Calculations on GeSi<sub>2</sub>O<sub>6</sub> in C222, #21 (-1.5% [001] uniaxial strain) with HSE06@PBE yield a calculated minimum vertical band gap of 6.646 eV.